| formula | space group | system | functional | remark | result |
|---|---|---|---|---|---|
| MgGaAlO4 | Imma | -1.5% biaxial strain in the (001) plane | AM05 | doubtful | hole effective mass m<sub>h</sub>* harmonically averaged over directions 1.918 m0 |
| BaPbSn<sub>2</sub>O<sub>6</sub> | No. 6 | - | DFT (PBE) | - | hole effective mass m<sub>h</sub>* harmonically averaged over directions 1.311 m0 |
| Zr3Si3N8 | R3 | -1% uniaxial strain along [0001] | DFT (PBE) | - | hole effective mass m<sub>h</sub>* harmonically averaged over directions 1.873 m0; energy difference ΔE with respect to the unstrained lattice 1.166 meV atom⁻¹; applied uniaxial stress (σ > 0 for tension) -3.051 GPa |
| ordered InGa<sub>0.5</sub>Al<sub>0.5</sub>O<sub>3</sub> | No. 146 | (0001) plane strained biaxially by -4.5% | DFT (PBEsol) | doubtful | hole effective mass m<sub>h</sub>* harmonically averaged over directions 1.822 m0 |
| ordered AgGa<sub>0.5</sub>Al<sub>0.5</sub>O<sub>2</sub> | No. 12 | pressure: 5 GPa | mBJ | - | hole effective mass m<sub>h</sub>* harmonically averaged over directions 1.284 m0 |
| CrO | No. 131 | (001) plane strained biaxially by -0.8% | SCAN | doubtful | hole effective mass m<sub>h</sub>* harmonically averaged over directions 2.396 m0 |
| ordered In<sub>0.5</sub>Al<sub>0.25</sub>Ga<sub>0.25</sub>N | No. 156 | - | DFT (PBEsol) | - | hole effective mass m<sub>h</sub>* harmonically averaged over directions 0.271 m0 |
| Al2PAs | P3m1 | - | DFT (PBEsol) | - | hole effective mass m<sub>h</sub>* harmonically averaged over directions 0.338 m0 |